Calculated properties

[ωB97M-V/SMD//B3LYP-D4 with 12 explicit outer waters and a learned potential's vibrations] aqueous conversion of [Pb(SO4)(OH)(H2O)3]⁻ (square pyramidal, singlet, ligand bound by 1 sulfuryl O) to [Pb(SO4)(OH)(H2O)2]⁻ (seesaw, singlet, ligand bound by 1 sulfuryl O), balanced by liquid water; ligand, in any protonation state: sulfate (remark: not checked against measurements; unsure by about 10 kJ/mol): standard Gibbs energy change at 25 °C = 2.0 kJ/mol
[ωB97M-V/SMD//B3LYP-D4 with no outer waters] the aqueous conversion of [Zn(C6H5N3)2(H2O)4]²⁺ (octahedral, singlet, ligand bound by 2 ring N, protonated at ring N ×2) to [Zn(C6H5N3)2(H2O)3]²⁺ (trigonal bipyramidal, singlet, ligand bound by 2 ring N, protonated at ring N ×2), balanced by liquid water; ligand, in any protonation state: benzotriazole (remark: not checked against measurements): standard Gibbs energy change at 25 °C = 9.9 kJ/mol
[PBE0-D3(BJ)/SMD//B3LYP-D4 with no outer waters] aqueous conversion of [Mn(C2H3O2)(OH)(H2O)4] (distorted octahedral, sextet, ligand bound by 1 carboxyl O) to [Mn(C2H3O2)(OH)(H2O)3] (octahedral, sextet, ligand bound by 2 carboxyl O), balanced by liquid water; ligand, in any protonation state: acetate (remark: not checked against measurements): standard Gibbs energy change at 25 °C = -11.7 kJ/mol
[ωB97M-V/SMD//B3LYP-D4 with 12 explicit outer waters and a learned potential's vibrations] aqueous conversion of [Hg(C2H7NO)2]²⁺ (seesaw, singlet, ligand bound by 2 alcohol OH and 2 amine N, protonated at coordinated alcohol O ×2) to [Hg(C2H7NO)2(H2O)2]²⁺ (seesaw, singlet, ligand bound by 2 amine N, protonated at alcohol O ×2), balanced by liquid water; ligand, in any protonation state: ethanolamine (remark: not checked against measurements; unsure by about 10 kJ/mol): standard Gibbs energy change at 25 °C = 10.0 kJ/mol
[r²SCAN-D4/SMD//B3LYP-D4 with no outer waters] aqueous conversion of [Sr(C2O4)(OH)(H2O)5]⁻ (distorted dodecahedral, singlet, ligand bound by 2 carboxyl O) to [Sr(C2O4)(OH)(H2O)4]⁻ (capped trigonal prismatic, singlet, ligand bound by 2 carboxyl O), balanced by liquid water; ligand, in any protonation state: oxalate (remark: not checked against measurements): standard Gibbs energy change at 25 °C = 1.9 kJ/mol
[PBE0-D3(BJ)/SMD//B3LYP-D4 with no outer waters] aqueous conversion of [Hg(C2H8N2)(OH)(H2O)]⁺ (distorted seesaw, singlet, ligand bound by 2 amine N) to [Hg(C2H8N2)(OH)]⁺ (T-shaped, singlet, ligand bound by 2 amine N), balanced by liquid water; ligand, in any protonation state: ethylenediamine (remark: not checked against measurements): standard Gibbs energy change at 25 °C = -7.4 kJ/mol
[r²SCAN-D4/SMD//B3LYP-D4 with no outer waters] aqueous conversion of [Zn(C5H7NO4)(H2O)3] (trigonal bipyramidal, singlet, ligand bound by 1 amine N and 1 carboxyl O) to [Zn(C5H7NO4)(H2O)2] (trigonal bipyramidal, singlet, ligand bound by 1 amine N and 2 carboxyl O), balanced by liquid water; ligand, in any protonation state: L-glutamate (remark: not checked against measurements): standard Gibbs energy change at 25 °C = -8.9 kJ/mol
[r²SCAN-D4/SMD//B3LYP-D4 with no outer waters] the aqueous conversion of [Ce(SO4)(OH)(H2O)7]⁺ (tricapped trigonal prismatic, singlet, ligand bound by 1 sulfuryl O) to [Ce(SO4)(OH)(H2O)6]⁺ (dodecahedral, singlet, ligand bound by 1 sulfuryl O), balanced by liquid water; ligand, in any protonation state: sulfate (remark: not checked against measurements): standard Gibbs energy change at 25 °C = -9.3 kJ/mol
[PBE0-D3(BJ)/SMD//B3LYP-D4 with no outer waters] aqueous conversion of [TaO(C2H4NO2)2(OH)2]⁻ (pentagonal bipyramidal, singlet, ligand bound by 2 amine N and 2 carboxyl O) to [TaO(C2H4NO2)(C2H5NO2)(OH)3]⁻ (octahedral, singlet, ligand bound by 2 carboxyl O, protonated at amine N), balanced by liquid water; ligand, in any protonation state: glycinate (remark: not checked against measurements): standard Gibbs energy change at 25 °C = 18.9 kJ/mol
[ωB97M-V/SMD//B3LYP-D4 with 12 explicit outer waters and a learned potential's vibrations] the aqueous conversion of [Sn(C3H2O4)(OH)]⁻ (trigonal pyramidal, singlet, ligand bound by 2 carboxyl O) to [Sn(C3H2O4)(OH)(H2O)]⁻ (seesaw, singlet, ligand bound by 2 carboxyl O), balanced by liquid water; ligand, in any protonation state: malonate (remark: not checked against measurements; unsure by about 10 kJ/mol): standard Gibbs energy change at 25 °C = 5.0 kJ/mol
[r²SCAN-D4/SMD//B3LYP-D4 with no outer waters] the aqueous conversion of [Mn(C2H8N2)(OH)(H2O)2]⁺ (distorted trigonal bipyramidal, sextet, ligand bound by 2 amine N) to [Mn(C2H8N2)(OH)(H2O)4]⁺ (octahedral, sextet, ligand bound by 1 amine N), balanced by liquid water; ligand, in any protonation state: ethylenediamine (remark: not checked against measurements): standard Gibbs energy change at 25 °C = 19.1 kJ/mol
[LC-ωPBE-D3(BJ)/SMD//B3LYP-D4 with no outer waters] aqueous conversion of [Sn(CH2N5)(OH)(H2O)2] (distorted seesaw, singlet, ligand bound by 1 ring N) to [Sn(CH3N5)(OH)2] (trigonal pyramidal, singlet, ligand bound by 1 ring N, protonated at ring N), balanced by liquid water; ligand, in any protonation state: 5-aminotetrazolate (remark: not checked against measurements): standard Gibbs energy change at 25 °C = -19.3 kJ/mol
[r²SCAN-D4/SMD//B3LYP-D4 with no outer waters] aqueous conversion of [TaO(C2O4)(OH)3]²⁻ (distorted octahedral, singlet, ligand bound by 2 carboxyl O) to [Ta(C2O4)(OH)5]²⁻ (pentagonal bipyramidal, singlet, ligand bound by 2 carboxyl O), balanced by liquid water; ligand, in any protonation state: oxalate (remark: not checked against measurements): standard Gibbs energy change at 25 °C = 21.6 kJ/mol
[ωB97M-V/SMD//B3LYP-D4 with 12 explicit outer waters and a learned potential's vibrations] aqueous conversion of [Hf(HPO4)(H2PO4)(OH)3(H2O)]²⁻ (octahedral, singlet, ligand bound by 2 phosphoryl O, protonated at phosphoryl O ×3) to [Hf(H2PO4)2(OH)4]²⁻ (octahedral, singlet, ligand bound by 2 phosphoryl O, protonated at phosphoryl O ×4), balanced by liquid water; ligand, in any protonation state: phosphate (remark: not checked against measurements; unsure by about 10 kJ/mol): standard Gibbs energy change at 25 °C = 40.0 kJ/mol
[ωB97M-V/SMD//B3LYP-D4 with 12 explicit outer waters and a learned potential's vibrations] aqueous conversion of [Al(C8H4O4)(H2O)4]⁺ (octahedral, singlet, ligand bound by 2 carboxyl O) to [Al(C8H5O4)(OH)(H2O)4]⁺ (octahedral, singlet, ligand bound by 1 carboxyl O, protonated at carboxyl O), balanced by liquid water; ligand, in any protonation state: phthalate (remark: not checked against measurements; unsure by about 10 kJ/mol): standard Gibbs energy change at 25 °C = 32.0 kJ/mol
[PBE0-D3(BJ)/SMD//B3LYP-D4 with no outer waters] aqueous conversion of [Zn(C2H6O7P2)(H2O)4] (octahedral, singlet, ligand bound by 2 phosphoryl O, protonated at alcohol O and phosphoryl O ×2) to [Zn(C2H6O7P2)(H2O)4] (trigonal bipyramidal, singlet, ligand bound by 1 phosphoryl O, protonated at alcohol O and phosphoryl O ×2), ligand, in any protonation state: 1-hydroxyethane-1,1-diphosphonate (remark: not checked against measurements): standard Gibbs energy change at 25 °C = 12.8 kJ/mol